Computed values

crystal & space group & system & method & lowest optical phonon frequency at Γ (imaginary shown as negative) [cm^-1] \\
\hline
W-Rh compound WRh & Pmma & +2.4% biaxial (010) strain at constant perpendicular cell length & r²SCAN & 50.01 \\